Within r2SCAN+SOC, La$_{4}$BiAs$_{2}$Te (P2/m) is found to have a heat of formation of -1.7 eV per atom.
Within TPSS, AgSn$_{2}$Se$_{3}$ (Immm) (remark: doubtful: it includes the strain energy of another functional's geometry) is found to have a heat of formation of -0.4 eV per atom.
Within MACE-MPA-0 (machine-learned potential), Ti$_{2}$TaFe (P4/mmm) is found to have a heat of formation of -0.1 eV per atom.
Ga$_{2}$PSb (Pmc2$_{1}$) was studied in HSE06, where its heat of formation equals -0.3 eV per atom.